Calculated properties

orthorhombic Ti$_2$NbNi$_3$Cu$_3$Al$_3$ (space group Imm2) (at 10 GPa) was studied in DFT (PBEsol), where its density of states within about 0.4 eV of the Fermi level equals 0.362 states/eV per atom. Ba2Mg6Si2Ge (space group Cm) was studied in DFT (LDA), where its density of states within about 0.4 eV of the Fermi level equals 0.387 states/eV per atom. Within TM, Ni5Cu3In4 (space group P3m1) (at 8 GPa) is found to have a density of states within about 0.4 eV of the Fermi level of 0.529 states/eV per atom. rhombohedral TiMoSi$_6$C$_8$ (space group R3m) (at 10 GPa) was studied in DFT (PBEsol), where its density of states within about 0.4 eV of the Fermi level equals 0.144 states/eV per atom. Co4Si (space group I4/m) (no spin) was studied in hybrid DFT (HSE06), where its density of states within about 0.4 eV of the Fermi level equals 0.545 states/eV per atom. Within DFT (r2SCAN), monoclinic La$_8$Pt$_2$Se$_2$TeS$_3$ (space group C2/m) (-0.75% biaxial strain in the (100) plane) is found to have a density of states within about 0.4 eV of the Fermi level of 0.643 states/eV per atom, an energy relative to the unstrained cell of 1.590 meV/atom and a mean in-plane stress, positive in tension of -1.291 GPa. Zr3Nb5Si8 (space group Pm) was studied in DFT (r2SCAN), where its density of states within about 0.4 eV of the Fermi level equals 0.461 states/eV per atom. monoclinic MgCu$_2$SiS$_2$TeSe (space group Cc) was studied in WC, where its density of states within about 0.4 eV of the Fermi level equals 0.386 states/eV per atom. orthorhombic In$_7$N$_3$As$_3$Sb (space group Imm2) was studied in DFT (LDA), where its density of states within about 0.4 eV of the Fermi level equals 0.157 states/eV per atom. Within DFT (PBEsol), monoclinic Zr$_8$Co$_4$SnSb$_3$ (space group Cm) is found to have a density of states within about 0.4 eV of the Fermi level of 0.832 states/eV per atom. Within HSE03, tetragonal Rh$_2$ZnPtBi$_8$ (space group I4/mmm) is found to have a density of states within about 0.4 eV of the Fermi level of 0.307 states/eV per atom. Within DFT (PBEsol), monoclinic W$_3$Hf$_2$Ta$_3$C$_8$ (space group P2/m) is found to have a density of states within about 0.4 eV of the Fermi level of 0.309 states/eV per atom. Within DFT (r2SCAN), orthorhombic YSc$_3$Sb$_3$Te (space group Immm) (Immm order with 50% unlike pairs) is found to have a density of states within about 0.4 eV of the Fermi level of 0.363 states/eV per atom and an energy relative to the Amm2 order of 15.12 meV/atom. Within DFT (r2SCAN), triclinic Ca$_2$CrP$_3$ (space group P$\bar{1}$) (-2% biaxial strain in the (001) plane) is found to have a density of states within about 0.4 eV of the Fermi level of 0.392 states/eV per atom, an energy relative to the unstrained cell of 4.360 meV/atom and a mean in-plane stress, positive in tension of -1.743 GPa. monoclinic SnPt$_3$Te$_8$ (space group P2/m) (-1.5% biaxial strain in the (010) plane) was studied in DFT (r2SCAN), where its density of states within about 0.4 eV of the Fermi level equals 0.319 states/eV per atom, its energy relative to the unstrained cell equals 3.337 meV/atom and its mean in-plane stress, positive in tension equals -1.285 GPa. Within DFT (LDA), Ag3Te6BrCl2 (space group P1) (at 3 GPa) (remark: doubtful: the average over energy may be far from the value at the Fermi level itself, and can even change the other way) is found to have a density of states within about 0.4 eV of the Fermi level of 0.241 states/eV per atom.